Task: estimate the r2SCAN+rVV10, averaged at 300 K result for C₂N₂ (Pa-3, no. 205).
Answer: average hole effective mass 5.26 m_0

Q: What does r2SCAN+rVV10, averaged at 300 K give for Ga₂Si₂O₇ (P2₁/c, no. 14)?
A: The average hole effective mass is 6.45 m_0.

Task: estimate the r2SCAN+rVV10, averaged at 300 K result for RbAlO₂ (Fd-3m, no. 227).
Answer: average hole effective mass 1.99 m_0

Q: What does r2SCAN, averaged at 300 K, over all directions give for CuHg₂AlS₄ (I-4, no. 82)?
A: The average hole effective mass is 1.17 m_0.

Task: estimate the r2SCAN+rVV10, without spin-orbit coupling, averaged at 300 K, over all directions result for alpha-SrCN₂ (Pnma, no. 62).
Answer: average hole effective mass 1.50 m_0

Task: estimate the r2SCAN, averaged at 300 K, over all directions result for CaZn4O5 (P3m1).
Answer: average hole effective mass 2.08 m_0

Q: What does r2SCAN+rVV10, without spin-orbit coupling, averaged at 300 K, over all directions give for Mg₃ZnSe₄ (P-43m, no. 215)?
A: The average hole effective mass is 1.13 m_0.

Q: What does r2SCAN, averaged at 300 K, over all directions give for MgHgS₂ (P-4m2, no. 115)?
A: The average hole effective mass is 1.03 m_0.

Q: What does r2SCAN, averaged at 300 K, over all directions give for BaPt(AsO₄)₂ (C2/m, no. 12)?
A: The average hole effective mass is 2.42 m_0.

Task: estimate the r2SCAN, averaged at 300 K, over all directions result for CaSc₂S₄ (Pnma, no. 62).
Answer: average hole effective mass 0.80 m_0

Task: estimate the r2SCAN+rVV10, averaged at 300 K result for wolframite-type ScTaO₄.
Answer: average hole effective mass 3.49 m_0

Q: What does r2SCAN, averaged at 300 K, over all directions give for Cu2InBSe4 (I-4)?
A: The average hole effective mass is 1.04 m_0.